Computed values

| compound | symmetry | functional | result |
|---|---|---|---|
| tetragonal Y₁₂Fe₂In₃ | I4/mmm | r2SCAN | average volume of yttrium atoms by Bader partitioning 23.0 Å^3; average volume of iron atoms by Bader partitioning 29.8 Å^3; average volume of indium atoms by Bader partitioning 46.7 Å^3 |
| Ti2MnCoPt2Al2 | P-4m2 | r2SCAN | average volume of titanium atoms by Bader partitioning 9.1 Å^3; average volume of manganese atoms by Bader partitioning 14.5 Å^3; average volume of cobalt atoms by Bader partitioning 14.7 Å^3; average volume of platinum atoms by Bader partitioning 25.5 Å^3; average volume of aluminum atoms by Bader partitioning 6.0 Å^3 |
| trigonal Ni₂Al₂Se₅ | P3̄m1 | r²SCAN+rVV10 | average volume of nickel atoms by Bader partitioning 11.5 Å^3; average volume of aluminum atoms by Bader partitioning 6.4 Å^3; average volume of selenium atoms by Bader partitioning 30.5 Å^3 |
| tetragonal Sc₂ZrPt₂ | P4/mbm | r2SCAN | average volume of scandium atoms by Bader partitioning 11.0 Å^3; average volume of zirconium atoms by Bader partitioning 19.8 Å^3; average volume of platinum atoms by Bader partitioning 28.4 Å^3 |
| monoclinic C₈H₁₂N₂O₃ | P2₁ | r²SCAN+rVV10 | average volume of carbon atoms by Bader partitioning 7.0 Å^3; average volume of hydrogen atoms by Bader partitioning 5.2 Å^3; average volume of oxygen atoms by Bader partitioning 15.8 Å^3; average volume of nitrogen atoms by Bader partitioning 11.0 Å^3 |
| CrRhAl5 | P4/mmm | r2SCAN | average volume of chromium atoms by Bader partitioning 14.5 Å^3; average volume of rhodium atoms by Bader partitioning 33.8 Å^3; average volume of aluminum atoms by Bader partitioning 12.3 Å^3 |
| tetragonal Ba₂Pt₄SnBi₃ | P4̄m2 | r²SCAN+rVV10 | average volume of barium atoms by Bader partitioning 26.2 Å^3; average volume of platinum atoms by Bader partitioning 26.4 Å^3; average volume of tin atoms by Bader partitioning 22.5 Å^3; average volume of bismuth atoms by Bader partitioning 24.8 Å^3 |
| cubic Co₄SnSe₈ | F4̄3m | r2SCAN | average volume of cobalt atoms by Bader partitioning 10.7 Å^3; average volume of tin atoms by Bader partitioning 22.4 Å^3; average volume of selenium atoms by Bader partitioning 25.8 Å^3 |
| trigonal CuScTe₂ | P3m1 | r²SCAN+rVV10 | average volume of copper atoms by Bader partitioning 15.8 Å^3; average volume of scandium atoms by Bader partitioning 12.0 Å^3; average volume of tellurium atoms by Bader partitioning 37.3 Å^3 |
| cubic CrFe₇ | Fm3̄m | r2SCAN | average volume of chromium atoms by Bader partitioning 11.2 Å^3; average volume of iron atoms by Bader partitioning 12.3 Å^3 |
| triclinic Ag₇NbS₆ | P1 | r2SCAN | average volume of silver atoms by Bader partitioning 19.6 Å^3; average volume of niobium atoms by Bader partitioning 13.2 Å^3; average volume of sulfur atoms by Bader partitioning 24.4 Å^3 |
| orthorhombic CoIr₂ | Cmcm | r2SCAN | average volume of cobalt atoms by Bader partitioning 9.6 Å^3; average volume of iridium atoms by Bader partitioning 15.1 Å^3 |
| orthorhombic Ti₂MoFe | Pmma | r2SCAN | average volume of titanium atoms by Bader partitioning 10.4 Å^3; average volume of molybdenum atoms by Bader partitioning 20.6 Å^3; average volume of iron atoms by Bader partitioning 17.3 Å^3 |
| monoclinic Ga₂Te₂S | Cc | r²SCAN+rVV10 | average volume of gallium atoms by Bader partitioning 16.0 Å^3; average volume of tellurium atoms by Bader partitioning 41.2 Å^3; average volume of sulfur atoms by Bader partitioning 29.1 Å^3 |
| rhombohedral Cs₂TlRh₃F₁₂ | R3̄m | r2SCAN | average volume of cesium atoms by Bader partitioning 37.0 Å^3; average volume of thallium atoms by Bader partitioning 27.9 Å^3; average volume of rhodium atoms by Bader partitioning 12.1 Å^3; average volume of fluorine atoms by Bader partitioning 14.2 Å^3 |
| hexagonal Ca₆CrN₅ | P6₃/mcm | r2SCAN | average volume of calcium atoms by Bader partitioning 13.7 Å^3; average volume of chromium atoms by Bader partitioning 19.9 Å^3; average volume of nitrogen atoms by Bader partitioning 20.6 Å^3 |
| monoclinic Ba₂SiP₂ | P2₁/c | r²SCAN+rVV10 | average volume of barium atoms by Bader partitioning 27.7 Å^3; average volume of silicon atoms by Bader partitioning 16.6 Å^3; average volume of phosphorus atoms by Bader partitioning 36.1 Å^3 |
| monoclinic NaSr₂ReO₆ | P2₁/c | r2SCAN | average volume of sodium atoms by Bader partitioning 7.4 Å^3; average volume of strontium atoms by Bader partitioning 16.5 Å^3; average volume of rhenium atoms by Bader partitioning 8.4 Å^3; average volume of oxygen atoms by Bader partitioning 14.3 Å^3 |
| orthorhombic TlP₄N₇ | Pmn2₁ | r2SCAN | average volume of thallium atoms by Bader partitioning 25.6 Å^3; average volume of phosphorus atoms by Bader partitioning 3.4 Å^3; average volume of nitrogen atoms by Bader partitioning 14.8 Å^3 |
| rhombohedral Ni₂HfGeO₆ | R3 | r²SCAN+U | average volume of nickel atoms by Bader partitioning 8.9 Å^3; average volume of hafnium atoms by Bader partitioning 9.9 Å^3; average volume of germanium atoms by Bader partitioning 6.2 Å^3; average volume of oxygen atoms by Bader partitioning 11.6 Å^3 |
| rhombohedral Sc₄MgAgAl₂ | R3̄m | r2SCAN | average volume of scandium atoms by Bader partitioning 13.3 Å^3; average volume of magnesium atoms by Bader partitioning 8.8 Å^3; average volume of silver atoms by Bader partitioning 28.1 Å^3; average volume of aluminum atoms by Bader partitioning 36.4 Å^3 |
| orthorhombic Hf₂Pt₂CuZn | Ibam | r2SCAN | average volume of hafnium atoms by Bader partitioning 13.2 Å^3; average volume of platinum atoms by Bader partitioning 24.2 Å^3; average volume of copper atoms by Bader partitioning 14.0 Å^3; average volume of zinc atoms by Bader partitioning 12.8 Å^3 |
| triclinic C₂₄H₁₂Br₂O₆ | P1̄ | r²SCAN+rVV10 | average volume of carbon atoms by Bader partitioning 10.5 Å^3; average volume of hydrogen atoms by Bader partitioning 6.0 Å^3; average volume of oxygen atoms by Bader partitioning 14.1 Å^3; average volume of bromine atoms by Bader partitioning 35.3 Å^3 |
| rhombohedral La₂TeF₄ | R3̄m | r2SCAN | average volume of lanthanum atoms by Bader partitioning 18.6 Å^3; average volume of tellurium atoms by Bader partitioning 39.9 Å^3; average volume of fluorine atoms by Bader partitioning 12.4 Å^3 |
| orthorhombic K₂GdF₅ | Pnma | r2SCAN | average volume of potassium atoms by Bader partitioning 18.4 Å^3; average volume of gadolinium atoms by Bader partitioning 14.2 Å^3; average volume of fluorine atoms by Bader partitioning 15.8 Å^3 |
| Rb6Ta4S25 | C2/c | r²SCAN+rVV10 | average volume of rubidium atoms by Bader partitioning 28.3 Å^3; average volume of tantalum atoms by Bader partitioning 12.2 Å^3; average volume of sulfur atoms by Bader partitioning 28.3 Å^3 |
| tetragonal Hf₂MnPd | P4/mmm | r2SCAN | average volume of hafnium atoms by Bader partitioning 14.3 Å^3; average volume of manganese atoms by Bader partitioning 17.2 Å^3; average volume of palladium atoms by Bader partitioning 21.2 Å^3 |
| Mg2CuGe | P21/m | r2SCAN | average volume of magnesium atoms by Bader partitioning 6.6 Å^3; average volume of copper atoms by Bader partitioning 24.8 Å^3; average volume of germanium atoms by Bader partitioning 30.8 Å^3 |
| monoclinic InSe₂ | C2/m | r²SCAN+rVV10 | average volume of indium atoms by Bader partitioning 17.7 Å^3; average volume of selenium atoms by Bader partitioning 30.3 Å^3 |
| Ti3NbSn2C2 | P3m1 | r2SCAN | average volume of titanium atoms by Bader partitioning 9.8 Å^3; average volume of niobium atoms by Bader partitioning 14.0 Å^3; average volume of tin atoms by Bader partitioning 25.2 Å^3; average volume of carbon atoms by Bader partitioning 13.2 Å^3 |
| orthorhombic MoNi₆Zn | Pmm2 | r2SCAN | average volume of molybdenum atoms by Bader partitioning 12.9 Å^3; average volume of nickel atoms by Bader partitioning 11.1 Å^3; average volume of zinc atoms by Bader partitioning 10.5 Å^3 |
| orthorhombic Nb₂Co₃Ru₃ | Pmmm | r2SCAN | average volume of niobium atoms by Bader partitioning 12.2 Å^3; average volume of cobalt atoms by Bader partitioning 12.0 Å^3; average volume of ruthenium atoms by Bader partitioning 15.9 Å^3 |